DFT results

compound; symmetry; system; method; remark; substitution energy [eV]
SnHgS2; P-3m1; Pb substituting for Sn, 1 in 9; HSE06; doubtful: it includes the strain energy of another functional's geometry; 1.5
In₈P₃As₂Sb₃; Cm; C_{P} center (site 1 of 3), 1 out of 9; PET-OMat-S (machine-learned potential); -; 3.3
SrTl₂SnCl₆; R3; Br_{Cl} center (site 2 of 2), 1 out of 18; HSE06; -; 0.3
γ-Nb₄N₃; -; Co_{Nb} center (5-fold site), 1 out of 20; r²SCAN+rVV10; -; 2.2
InGa₂AlSb₄; P4̄2m; Ni_{Ga} center, 1 out of 8; LDA; doubtful: it includes the strain energy of another functional's geometry; 1.6
Cs₄RhO₄; I4/m; N_{O} center, 1 out of 16; r²SCAN; not the ground state; 4.0
Ga3Al4As7; I-4m2; Sn substituting for Ga (site 1 of 2), 1 in 6; r²SCAN; -; 1.8
La2Si2O7; P1; F substituting for O (site 11 of 14), 1 in 28; AM05; doubtful: it includes the strain energy of another functional's geometry; 2.3
Ag₂HgSiS₄; Pmn2₁; Ga_{Hg} center, 1 out of 4; r²SCAN; -; -0.2
tI32-BaGe₃; -; Sr_{Ba} center (12-fold site), 1 out of 8; r²SCAN; -; 0.2
TiPt4S3Se7; P3m1; P substituting for S (site 1 of 3), 1 in 9; r²SCAN+D3(BJ); -; 0.5
Sc6SiSe3S2; C2/m; In substituting for Sc (site 2 of 2), 1 in 18; HSE06; doubtful: it includes the strain energy of another functional's geometry; 3.6